{"formula": "SiO2(101) (α-cristobalite, single SiOH: 4.9 nm⁻²)", "case": "C atom (in C6H13O3V; bonded to 3 H and C; C-C 1.52 Å; one of 2 alike) of the adsorbed product of the step O-VO(OiPr)2* + H → O-VO(OiPr)(OCMe2)* + H2 (earlier: VO(OiPr)3 binds at O-H and loses OiPr as iPrOH), coverage 0.61 × 10¹⁴ cm⁻²", "xc": "HSE06 ΔSCF on r²SCAN+rVV10 geometries", "remark": "its lab check passed, but had no case like this; the product may have lower forms", "C 1s core ionization energy (relative to the vacuum level of the surface with no adsorbate, calibrated using one experimental peak) [eV]": 289.78}
{"formula": "β-Si3N4 (10-10) with surface densities of 4.5 nm⁻² for NH2 and 4.5 nm⁻² for NH", "case": "C atom (bonded to 3 H and Al; C-Al 2.01 Å; one of 2 alike) of intact adsorbed AlMe3, coverage 0.76 × 10¹⁴ cm⁻²", "xc": "HSE06 ΔSCF on r²SCAN+rVV10 geometries", "remark": "its lab check passed, but had no case like this", "C 1s core ionization energy (relative to the vacuum level of the surface with no adsorbate, calibrated using one experimental peak) [eV]": 287.45}
{"formula": "bare amorphous Al2O3", "case": "C atom (in C4H12NSi; bonded to 3 H and N; one of 2 alike) of reacted SiMe3(NMe2) (split into C4H12NSi (on Al and O) and CH3 (on Al)), coverage 0.90 per nm²", "xc": "r²SCAN ΔSCF on r²SCAN+rVV10 geometries", "remark": "its lab check passed, but had no case like this; one small patch, and a learned potential made the glass; other products may be lower", "C 1s core ionization energy (relative to the vacuum level of the surface with no adsorbate, calibrated using one experimental peak) [eV]": 291.72}
{"formula": "bare (-111) surface of monoclinic HfO2", "case": "C atom (in C4H12NSi; bonded to 3 H and C; one of 2 alike) of the adsorbed product of the step SiH2(NEt2)2 → SiH2(NEt2)* + NEt2*, coverage 0.76 × 10¹⁴ cm⁻²", "xc": "r²SCAN ΔSCF on r²SCAN+rVV10 geometries", "remark": "its lab check passed, but had no case like this; the product may have lower forms", "C 1s core ionization energy (relative to the vacuum level of the surface with no adsorbate, calibrated using one experimental peak) [eV]": 290.23}